DFT results

TaNbN (space group Cm), +1.6% biaxial strain in the (001) plane
functional: WC
average DOS within approximately ±0.2 eV of the Fermi level: 0.387 states/eV per atom

YAlO3 (space group Imma), +2% biaxial strain in the (001) plane, other dimensions held
functional: DFT (PBEsol)
electron band mass: 0.81 m_0

GeC (space group P3m1), -3% biaxial strain in the (0001) plane
functional: DFT (PBEsol)
lowest zone-centre optic mode frequency (negative when imaginary): 101.6 1/cm

In5GaP6 (space group P31m)
functional: PET-OMat-S (machine-learned potential)
bulk modulus B<sub>0</sub>: 60 GPa

Pt<sub>2</sub>GeSi (space group P2<sub>1</sub>)
functional: MACE-MPA-0 (machine-learned potential)
remark: doubtful; without LO-TO splitting
top zone-centre optical mode: 317 1/cm

NaCaLaBr6 (space group P312)
functional: DFT (PBEsol)
harmonic average of the effective mass of holes over crystal directions: 1.076 m_0

Sr<sub>3</sub>Hf<sub>2</sub>O<sub>7</sub> (space group I4/mmm), on the lattice of Sr3Ti2O7
functional: r2SCAN meta-GGA
electron band mass: 0.46 m_0

InGaAl2N4 (space group I-4), at 10 GPa
functional: PBE+D3
calculated band-gap energy: 2.40 eV

La2YLuO6 (space group P3m1), -2.25% biaxial strain in the (0001) plane
functional: DFT (PBE)
V/N: 14.8 Å3/atom

CsCl-type RbCl, +1% biaxial strain in the (110) plane
functional: GLLB-SC
remark: doubtful
harmonic average of the effective mass of holes over crystal directions: 1.782 m_0

Nb<sub>4</sub>CN<sub>3</sub> (space group Cmmm), +1.5% shear strain between [001] and [100]
functional: vdW-DF
average DOS within approximately ±0.2 eV of the Fermi level: 0.432 states/eV per atom
E<sub>strain</sub>: 1.518 meV/atom
τ<sub>shear</sub>: 2.843 GPa

Sc2Si3N4O3 (space group P-421m)
functional: DFT (PBE)
calculated band-gap energy: 2.37 eV

Li<sub>2</sub>O<sub>3</sub> (space group Pn-3m)
functional: r2SCAN meta-GGA
V/N: 8.6 Å3/atom

Au<sub>9</sub>Ag<sub>2</sub>CuIn<sub>3</sub> (space group P3m1), at 2 GPa
functional: DFT (PBE)
dilatation ΔV/V: -2.077 %

C15 HfMo<sub>2</sub>, +0.5% uniaxial strain along [110]
functional: DFT (PBEsol)
average DOS within approximately ±0.2 eV of the Fermi level: 0.519 states/eV per atom
E<sub>strain</sub>: 0.257 meV/atom
uniaxial stress σ (positive in tension): 1.012 GPa

wurtzite BP, +1% biaxial strain in the (0001) plane
functional: r2SCAN meta-GGA
harmonic average of the effective mass of holes over crystal directions: 0.340 m_0
E<sub>strain</sub>: 3.307 meV/atom
mean biaxial stress (tension positive): 4.651 GPa